DFT results

Calculations on the (101) surface of TaAs2 (I4/mmm) (9.5 Å film) with PBEsol yield a surface energy of 0.89 J/m².

With PBEsol, we obtain for the (110) face of tetragonal Zn5PdPt4 (No. 123) (8.0 Å thick film) a surface energy of 1.86 J/m².

Calculations on the (100) face of tetragonal TiZrO4 (No. 113) (7.1 Å thick film) with PBEsol yield a surface energy of 1.05 J/m².

With r²SCAN, we obtain for the (001) face of tetragonal CuBa2O4 (No. 139) (6.4 Å thick film) a surface energy of 0.39 J/m².